DFT results

NiGa2S4 [P-3m1], sheet, 2 layers / r2SCAN (remark: not the ground state) / VBM depth below vacuum 4.85 eV
InAlSb2 [R3m], (11-20) surface, 11.4 Å film / PBE / VBM depth below vacuum 4.69 eV
orthorhombic Sb2S3 [Pnma], nanosheet, 1-layer / HSE06@PBE (remark: doubtful: the step to a band edge, which was taken from another method's bands, may not hold here) / VBM depth below vacuum 5.75 eV
antifluorite Li2Se (111) [Fm-3m], thickness t = 10.3 Å / PBE+D3 / VBM depth below vacuum 4.54 eV
tetragonal In2CuAgS4 (100) [I-4], thickness t = 8.4 Å / PBE+D3(BJ) / VBM depth below vacuum 4.94 eV
rhombohedral ordered Sn0.25Si0.75 (11-20) [R3m], slab thickness 10.2 Å, H-passivated / r2SCAN / VBM depth below vacuum 4.72 eV
InSb-I (110), thickness t = 18.8 Å / HSEsol / VBM depth below vacuum 4.94 eV; vs experiment: ionisation energy = 4.77 eV (single crystal, (110) face, photoelectric threshold)
sinoite (Si2N2O), (110) face, thickness t = 14.2 Å / PBE / VBM depth below vacuum 6.69 eV